## SrMgPtGa2 (Imm2)
r2SCAN+SOC results
remark: doubtful: it includes the strain energy of another functional's geometry
formation energy from the elements: -0.68 eV/atom

## NiAl6 (R-3), neutral Ni-on-Al antisite, 63-atom cell
OFR2 results
DOS near E_F (about ±0.4 eV): 0.381 states/eV per atom

## TaNbSn (I4mm)
r2SCAN+SOC results
DOS near E_F (about ±0.4 eV): 0.453 states/eV per atom

## Cu2ZnSnSe4 (I-42m), substitutional Pd impurity at the Sn site (Pd_{Sn}), 1 out of 4
PBEsol results
substitution energy E_sub: 1.22 eV

## (1 1 0)-oriented AuAlS2 surface (P2/c), 6.3 Å slab
PBEsol results
CBM depth below vacuum: 4.26 eV

## Sr4RhAg, (010) film, about 14 Å thick (on the ordered crystal's own axes), with La for the outermost Sr
PBEsol results
E_vac − E_F: 2.90 eV

## Ca2AgIn5 (I4/mmm), neutral native In interstitial (In_{i}), supercell size: 32 atoms, reference: pure elements
r²SCAN results
remark: doubtful: a reported test of magnetic order or of stability may not show what is said of it
E_form: -0.71 eV

## Ag9Cu (P4/mmm)
PET-OMAD-S (machine-learned potential) results
Hill shear modulus: 38.71 GPa
aggregate Young's modulus Y (VRH): 104.5 GPa
elastic constant C11: 175.2 GPa
elastic constant C12: 70.67 GPa
elastic constant C13: 103.9 GPa
elastic constant C33: 141.5 GPa

## NiSi (Pmmn), substitutional Al impurity at the Si site (Al_{Si}), Al doping level: 6.25%
PBEsol results
DOS near E_F (about ±0.4 eV): 0.255 states/eV per atom

## Zr4S5SeTe2 (Pm), substitutional As impurity at the S site (As_{S}) (site 5 of 5), 1 out of 15
rVV10 results
DOS near E_F (about ±0.4 eV): 0.181 states/eV per atom

## AlGa3S4Se2 (Cm)
r²SCAN results
Hill shear modulus: 22.38 GPa
aggregate Young's modulus Y (VRH): 54.51 GPa
ΔE_mix vs. I41md Ga2S2Se and I41md Al2S2Se: 1.409 meV per atom
ν (Hill average): 0.218
polycrystalline longitudinal sound velocity: 4.209 km/s
transverse sound velocity v_t of the polycrystalline aggregate: 2.529 km/s

## Rh2Co12NiPt (I4/mmm)
PBEsol results
calculated E_g: 0.00 eV

## WMo9Ge4Si2 (P1), substitutional Al impurity at the Si site (Al_{Si}) (next to 10 Mo), 1 out of 4
r2SCAN+SOC results
DOS near E_F (about ±0.4 eV): 0.578 states/eV per atom

## Ni3In7 (Im-3m), neutral native In interstitial (In_{i}), nickel-rich, 40 atoms/cell
BEEF-vdW results
remark: doubtful: it includes the strain energy of another functional's geometry
E_form: 3.05 eV

## Cs2IrOCl5 (Cmcm), (001) surface, 4.3 Å film
HISS results
VBM depth below vacuum: 7.82 eV

## AlBN2 (C222), O substituting for N (next to 4 B), under +3% of biaxial strain in the (110) plane ({100} on the underlying cubic axes), 1 in 16
PBEsol results
a-axis length: 3.867 Å
b: 4.068 Å
lattice parameter c: 8.470 Å
doped-site bond distance d_avg, averaged over the 4 nearest neighbours: 1.867 Å
volumetric strain based on volume per atom: 0.625 %

## (0 0 1)-oriented scheelite-type RbReO4 surface, 16.2 Å slab
r²SCAN results
VBM depth below vacuum: 7.85 eV

## Zr2Ti2VN5 (R-3m), substitutional Sn impurity at the Zr site (Sn_{Zr}), 1 out of 8
r²SCAN results
remark: doubtful: the cells may differ in a second way, such as a distortion that only some of them made, so their differences needn't come from the stated change
volumetric strain based on volume per atom: 0.657 %

## Na2TlPS4 (I-42m), (100) surface, 3.5 Å film
PET-OMat-S (machine-learned potential) results
E_surf: 0.27 J m⁻²

## Sc2AgSi2 (P4/mbm), neutral interstitial Xe atom (Xe_{i}), supercell size: 30 atoms
PBEsol results
DOS near E_F (about ±0.4 eV): 0.412 states/eV per atom

## Ru4RhNi (P3m1)
HISS results
DOS near E_F (about ±0.2 eV): 0.679 states/eV per atom

## LaAg3Sb2 (P-3m1), neutral La-on-Ag antisite (La_{Ag}) (6-fold site), supercell size: 36 atoms
HSE06 results
remark: doubtful: the moment doesn't fit the electron count, so bands are partly filled on this k-mesh
calculated HOMO-LUMO gap: 0.000 eV
total magnetization of the cell: 0.501 Bohr magnetons
highest spin moment of any atom: 0.044 Bohr magnetons

## Ga5AlN3As3 (P31m)
PET-MAD-S 1.6 (machine-learned potential) results
elastic constant C44: 47.12 GPa
ν (Hill average): 0.282
H_V (empirical estimate): 7.917 GPa
polycrystalline longitudinal sound velocity: 5.657 km/s
transverse sound velocity v_t of the polycrystalline aggregate: 3.117 km/s
Debye temperature from elastic constants: 406.5 K

## Sc6Ge2PS3 (C2/m), neutral S-on-Ge antisite (S_{Ge}), supercell size: 36 atoms
r2SCAN+SOC results
DOS near E_F (about ±0.4 eV): 0.290 states/eV per atom

## (0 0 1)-oriented Y2Al surface (Pnma), 4.7 Å slab
PBEsol results
remark: doubtful: the average over energy may be far from the value at the Fermi level itself, and can even change the other way
DOS near E_F (about ±0.2 eV): 1.202 states/eV per atom

## HfZrCS (P-6m2), F substituting for C, 1 in 8
r²SCAN results
a-axis length: 3.423 Å
lattice parameter c: 12.17 Å
volumetric strain based on volume per atom: 1.576 %

## Ba3IrO7 (P4/mbm)
SevenNet-0 (machine-learned potential) results
minimum optical phonon frequency ω_min at the Γ point (imaginary modes negative): -60.67 1/cm

## Pd3AgSe6 (R3), substitutional Te impurity at the Se site (Te_{Se}) (site 1 of 2), 1 out of 24
HSE06 results
remark: doubtful
DOS near E_F (about ±0.4 eV): 0.334 states/eV per atom

## YNbSi (I4/mmm), (100) surface, 7.9 Å film
LDA results
E_vac − E_F: 3.73 eV

## spinel ZnGa2O4 (Fd-3m), Se substituting for Ga, 1 in 8
MACE-MPA-0 (machine-learned potential) results
substitution energy E_sub: 4.75 eV

## YHfN2 (R-3m), (11-20) surface, 8.2 Å film
PBEsol results
DOS near E_F (about ±0.2 eV): 0.415 states/eV per atom

## GaSb-I, substitutional Ru impurity at the Ga site (Ru_{Ga}), 1 out of 16
LDA results
calculated HOMO-LUMO gap: 0.000 eV